Ta5Ru3 intermetallic in P4/mmm, Sc substitutional on Ta (site 3 of 3), 1 in 20 | DFT (r2SCAN) | ΔE_sub: -0.76 eV
NiAlCu3 intermetallic in Cm | EAM (force field) | cell volume per atom: 12.5 Å3/atom
strontium scandium niobium oxide (Sr2ScNbO6) in P21/c, Cl substitutional on O (site 2 of 3), 1 in 24 | DFT (r2SCAN) (remark: doubtful) | total magnetization of the cell: 0.145 μ_B | largest local spin magnetic moment μ_spin: 0.020 μ_B
WRhNi6 intermetallic in I4/mmm, (100)-oriented surface, 9.1 Å film | hybrid DFT (HSE06) | density of states within about 0.2 eV of the Fermi energy: 0.326 states/eV per atom | spin polarisation near the Fermi level: 8.10 % | largest local spin magnetic moment μ_spin: 1.065 μ_B
Ta3NbMn2Ru6 intermetallic in I4mm | DFT (r2SCAN) | density of states within about 0.4 eV of the Fermi energy: 0.450 states/eV per atom | spin polarisation near the Fermi level: 11.15 % | largest local spin magnetic moment μ_spin: 4.006 μ_B | energy of mixing ΔE_mix (reference states: Ta2MnRu3 and Nb2MnRu3, both in space group P4/mmm): -0.058 meV atom⁻¹
Ir2RhAl3 intermetallic in P4/mmm | rev-vdW-DF2 | density of states within about 0.4 eV of the Fermi energy: 0.306 states/eV per atom
La2Ni3Ge in P-6m2 | hybrid DFT (HSE06) (remark: doubtful: it includes the strain energy of another functional's geometry) | E_form: -0.50 eV per atom
BaUO4 (barium monouranate) in Pbcm | DFT (r2SCAN) | computed width of the largest electronic gap close to E_F: 2.363 eV | computed energy gap between occupied and unoccupied states: 2.363 eV
Cu2SnSSe2 in Cmc21 | PET-OMat-S (machine-learned potential) | G_H: 20.80 GPa | polycrystalline Young's modulus (Hill): 55.73 GPa | Poisson's ratio ν_H in the Hill approximation: 0.340 | speed of sound (longitudinal, polycrystalline): 4.027 km s⁻¹ | S-wave velocity of the polycrystalline material: 1.984 km s⁻¹ | Debye temperature derived from elastic moduli: 233.8 K
CoPd intermetallic in P-6m2, Al substitutional on Co (next to 9 Co and 3 Pd), 25% Al | DFT (PBEsol) | density of states within about 0.4 eV of the Fermi energy: 0.975 states/eV per atom | spin polarisation near the Fermi level: -52.94 % | total magnetization of the cell: 5.968 μ_B | largest local spin magnetic moment μ_spin: 2.045 μ_B
K2NiF4-type distrontium titanate, Ru substitutional on Ti, 1 in 5 | PBEsol+SOC | total magnetization of the cell: 1.986 μ_B | largest local spin magnetic moment μ_spin: 1.314 μ_B | maximum absolute site-resolved orbital moment m_orb: 0.002 μ_B
La2RuPt3P4 in P-4m2 | DFT (PBEsol) | density of states within about 0.4 eV of the Fermi energy: 0.450 states/eV per atom
yttrium scandium indium nitride (YSc3In2N6) in C2, neutral vacant N site (site 3 of 3), 36-atom cell | hybrid DFT (HSE06) | computed width of the largest electronic gap close to E_F: 1.622 eV | computed energy gap between occupied and unoccupied states: 0.000 eV
MgSc3Pt2 in Pmc21, Zr substituting for Sc (site 1 of 3), 1 in 12 | DFT (PBEsol) | density of states within about 0.4 eV of the Fermi energy: 0.817 states/eV per atom
orthorhombic CuGeO3 in Pmma, Pt substituting for Ge, 1 in 8 | r²SCAN+rVV10 (remark: not the ground state) | ΔE_sub: 6.75 eV
Cs6P2Se5S in Cm | SCAN+rVV10 (remark: doubtful) | harmonic average of the effective mass of holes over crystal directions: 2.229 m0
indium gallium aluminum sulfide (In2GaAlS6) in C2/c, Zn substitutional on Ga, 1 in 4 | optPBE-vdW | computed width of the largest electronic gap close to E_F: 1.321 eV | computed energy gap between occupied and unoccupied states: 0.000 eV
GdMnGe2O7 in Cmme, Se substitutional on O (next to 2 Ge), 1 in 28 | hybrid DFT (HSE06) | computed energy gap between occupied and unoccupied states: 1.948 eV | total magnetization of the cell: 44 μ_B | largest local spin magnetic moment μ_spin: 6.931 μ_B
SrPt2In2 intermetallic in C2/m, (110)-oriented surface, 12.1 Å film | hybrid DFT (HSE06) | workfunction: 4.09 eV
TiNb2Mo3 intermetallic in Amm2, (010)-oriented surface, 6.8 Å film | HISS+SOC | density of states within about 0.2 eV of the Fermi energy: 0.881 states/eV per atom
Ti5ZnAl2 in C2/m, Sn substituting for Al, 1 in 8 | DFT-LDA | density of states within about 0.4 eV of the Fermi energy: 1.023 states/eV per atom
Fe2TiO5 (iron(III) titanate) in C2/c, Zr substitutional on Ti, 1 in 4 | PBEsol+DMFT | largest long-lived d-shell local moment in the paramagnetic state: 4.676 μ_B | largest instantaneous d-electron local moment: 4.707 μ_B
ordered Sn0.5Ge1.5C in P3m1 | DFT (PBEsol) | compression modulus: 100 GPa
NbCr3C4 in Pm-3m | MACE-MPA-0 (machine-learned potential) | cell volume per atom: 9.3 Å3/atom
CdSb6S8I4 in P-1, neutral S interstitial, 38-atom cell, from the pure elements | optPBE-vdW (remark: doubtful: it includes the strain energy of another functional's geometry) | formation energy: 0.87 eV
HfZrPd4In2 intermetallic in P-6m2, (11-20)-oriented surface, 8.9 Å film | DFT (r2SCAN) | mean nearest-neighbor separation: 2.702 Å | separation of the film's two opposite outermost atomic planes: 7.193 Å | shortest interatomic contact: 2.642 Å
vanadium cobalt selenide (VCo3Se4) in P-43m | BEEF-vdW | compression modulus: 48 GPa
Co5CuGa4 intermetallic in P4/mmm, (110)-oriented surface, 4.0 Å film | hybrid DFT (HSE06) | computed band gap E_g: 0.00 eV
Au2Sn intermetallic in I4/mmm, (101)-oriented surface, 17.0 Å film | hybrid DFT (HSE06) | workfunction: 4.18 eV
W6Ag intermetallic in C2/m | r²SCAN-L | computed band gap E_g: 0.00 eV
Hg2Zn2SeTe3 in P3m1, (11-20) surface, 6.6 Å film | EV93 | electron affinity χ: 3.49 eV
InGaAl2P4 in I-4, neutral In interstitial, 32-atom cell | hybrid DFT (HSE06) | computed width of the largest electronic gap close to E_F: 0.589 eV | computed energy gap between occupied and unoccupied states: 0.000 eV